## CaMn2NAs [Cmcm]
hybrid DFT (HSE06) results
remark: doubtful: it relaxed to a cell whose proportions differ from the given one's by over 8%
atomic volume: 17 Å3/atom

## Mo2GaC MAX phase [P6_3/mmc, No. 194]
r2SCAN+SOC results
atomic volume: 13 Å3/atom

## Rb2NaRhBr6 [P-3m1]
r2SCAN+D3(BJ) results
atomic volume: 32 Å3/atom

## Mo4WRu3 [P4/mmm, No. 123]
DFT (PBEsol) results
atomic volume: 15 Å3/atom

## NbZn2Si [P4/mmm]
optB86b-vdW results
atomic volume: 15 Å3/atom

## Zn4SeS2Te [Cm, No. 8]
DFT (r2SCAN) results
atomic volume: 23 Å3/atom

## SrPtCuZn [R3m, No. 160], +1.6% strain applied along the [1-100] axis
DFT (PBEsol) results
atomic volume: 21 Å3/atom

## SrCaIr4Ge4 [Cmmm, No. 65], (001) plane strained biaxially by +0.5%
DFT (PBEsol) results
atomic volume: 18 Å3/atom